DFT results

Compound, System, Theory, Remark, Result
the 180° domain wall on (100) in tetragonal PbTiO3, at -1% biaxial strain across the polar axis, PBEsol, the same calculation in r2SCAN+rVV10 missed its lab check, wall width 2ξ of a tanh profile 2.2 Å
"free-standing TiO2(110) thin film (rutile, P42/mnm, 3 cation layers)", without adsorbed species, HSE06 on r2SCAN+rVV10 geometries, not checked against measurements; the k-mesh can miss a band edge, ionisation energy (mean of both faces) 8.46 eV; electron affinity (mean of both faces) 5.47 eV; calculated band gap (counting any surface states) 3.0 eV
second intermediate in the aqueous cleavage of the Si-O bond of Si(C2H5)(OH)2-OSiH3 (a cluster model of a low-k film or a silane's monolayer) by HF with H3O⁺, "3 further explicit waters, etchant at 1 mol/L, its parts already together, associative path; at this point: adduct", B3LYP-D4/C-PCM, -, Si-O distance (bond to the leaving group) 1.943 Å; Si-F distance (new bond) 1.692 Å; angle between the new bond and the bond to the leaving group 170 degrees
interstitial O in amorphous In-Zn oxide (In:Zn = 5:1), "at a site where it rests at charge 0 as a peroxide ion, with O bonded to In at 2.26 Å, In at 2.33 Å, and O bonded to Zn at 2.06 Å, In at 2.29 Å, In at 2.36 Å, Fermi level at the conduction band minimum, against ½O2", DD-PBE0, "a learned potential made the glass; not checked against measurements, and a related check on crystals missed; one site in one model", formation energy (charge 0) 0.35 eV; formation energy (charge -2) -0.99 eV
"native cobalt oxide, modelled as wurtzite CoO(0001) with 5.7 bridging OH/nm²", "reaction Ru(dmbd)(CO)3 → C9H9O3Ru* + H* (by C-H scission; Ru(dmbd)(CO)3 = tricarbonyl(2,3-dimethylbutadiene)ruthenium), 10 Pa gas pressure, 1.40 nm² cell", transition-state theory on HSE06-D3(BJ)//r2SCAN+rVV10, "r2SCAN+rVV10 missed its lab check on sticking probabilities; a by-product's leaving isn't counted; a lower path may exist; the product can fall back, so it assumes a further step that takes 1 s; with estimated vibrations", "log10 of the net rate per site in s⁻¹, ignoring competing reactions (150 °C) -14.2; log10 of the net rate per site in s⁻¹, ignoring competing reactions (250 °C) -14.4; log10 of the net rate per site in s⁻¹, ignoring competing reactions (350 °C) -14.5; log10 of the net rate per site in s⁻¹, ignoring competing reactions (450 °C) -14.6"
clean Cu(111) surface, "reaction [C5H4N]* + Hf(OtBu)4 → OtBu* + [C5H4N]Hf(OtBu)3* (Hf(OtBu)4 = tetrakis(tert-butoxo)hafnium) at a full inhibitor layer of pyridine (bound by pyridine → C5H4N* + ½ H2; 4.7 per nm²), less one molecule per cell,, 10 Pa gas pressure, 1.48 nm² cell", transition-state theory on rev-vdW-DF2//r2SCAN+rVV10, "not checked against measurements; a surface atom is drawn up, over an unknown barrier; from a constrained structure, not a true saddle; with estimated vibrations", log10 of the rate constant of the reaction from the adsorbed state in s⁻¹ (250 °C) -16.9
a-InGaZnO (In:Ga:Zn = 5:1:3), "In atom (bonded to 6 O; 2.76 Å from the defect) at interstitial H (charge +1; as a hydroxyl; nearest metals Zn at 2.4 Å, In at 2.6 Å, Ga at 2.6 Å, In at 2.8 Å and In at 3.1 Å)", LAK on r2SCAN geometries, "such values missed their lab check, which had only other elements; a learned potential made the glass", quadrupole coupling C_Q of ¹¹⁵In 262 MHz
"vacancy-compensated Mg-doped Pca2₁ HfO2, Mg on 3.12% of cation sites and vacancies on 1.56% of O sites", "(111) film, -2% epitaxial strain, one Hf31MgO63 SQS supercell", r2SCAN, not checked against measurements, lattice constant a 5.194 Å; lattice constant b 4.999 Å; lattice constant c 5.037 Å
"HBr adsorbed on aminated monoclinic HfO2(001), with 3.8 bridging NH2 and 3.8 bridging OH per nm²", "coverage 0.95 per nm², intact", ωB97M-V//r2SCAN+rVV10, "not checked against measurements; the surface is metastable, as it has a lower form; at best metastable, as a reacted form is lower in r2SCAN+rVV10", adsorption energy (negative if bound) -0.42 eV
"layer of N,N'-dimethylacetamidinate adsorbed on Ru(10-15)", "1.69 nm² cell, Me-amd: N,N'-dimethylacetamidinate", optB88-vdW//rev-vdW-DF2, not checked against measurements, "mean formation energy per adsorbate (4.1 per nm², against CH4(g), NH3(g) and H2(g)) 2.90 eV"
gas-phase reaction Hf(MeCp)2Me(OMe) + HF → Hf(MeCp)2F(OMe) + CH4, -, ωB97M-V//PBE0-D3(BJ), -, reaction enthalpy at 298 K -205.8 kJ/mol; Gibbs energy of reaction at 298 K and 1 bar -206 kJ/mol; Gibbs energy of reaction at 500 K and 1 bar -206 kJ/mol; Gibbs energy of reaction at 700 K and 1 bar -204 kJ/mol
clean Co(0001) surface, "F atom (bonded to 3 Co of the surface; one of 2 alike) of reacted SF6 (split into F4S (on Co) and 2 × F (on Co)), coverage = 1.19/nm2", r2SCAN on r2SCAN+rVV10 geometries, other products may be lower, "Bader charge of F (ground state) -0.72 e; Bader charge of F (with the core hole, counting its charge) -0.07 e; adsorbate's gain of Bader electrons with the core hole (which overstates the charge transfer) 0.40"